Computed values

LAK run on extra O atom at an interstitial site in a stack of monoclinic HfO2(010) between Mo(110) electrodes, 9.4×10¹³ defects/cm² in monoclinic HfO2, 3.5 Å from the electrode's outermost atomic layer at interface 1 (remark: one site in one model; the defect moves or rebonds away from this site) finished: defect-induced gain in Bader electrons of the electrode = -0.98, charge state of the O atom by Bader charge partitioning = -1.37 e
r²SCAN run on H_i in an m-HfO2(010) stack between TiN(001) electrodes with 3.7 O/nm² in excess, 9.4×10¹³ defects/cm² in monoclinic HfO2, 4.5 Å from the electrode's outermost atomic layer at interface 1 (remark: one site in one model) finished: defect-induced gain in Bader electrons of the electrode = 0.54, charge state of the H atom by Bader charge partitioning = 0.62 e, d(H–O), shortest bond of the H atom = 0.980 Å